r2SCAN run on LaCoC2(010) slab in Amm2, 11.3 Å thick finished: surface energy σ = 1.8 J m⁻²